crystal; symmetry; method; bulk modulus B [GPa]
Ag₄SnSiS₆; Cm; PET-OMat-S (machine-learned potential); 49